First-principles data

Q: What does r²SCAN on HSE06 geometries give for Mn on Ga's site next to O on N's site in wurtzite GaN [P63mc] (charge +1, spin 2, about Cs symmetry)?
A: The summed spin population Σρ(Ga) is 0.10 electrons, the summed spin population Σρ(Mn) is 3.77 electrons, the summed spin population Σρ(N) is 0.04 electrons and the summed spin population Σρ(O) is 0.08 electrons.

Task: estimate the r²SCAN on HSE06 geometries result for Mg on Ga's site next to Sn on Ga's site in β-Ga2O3 [C2/m] (charge +1, spin 1/2, on the Ga site with 6 O at a mean 2.00 Å and the Ga site with 6 O at a mean 2.00 Å, about C1 symmetry).
Answer: summed spin population Σρ(Ga) -0.02 electrons, summed spin population Σρ(Mg) 0.00 electrons, summed spin population Σρ(O) 1.02 electrons and summed spin population Σρ(Sn) 0.00 electrons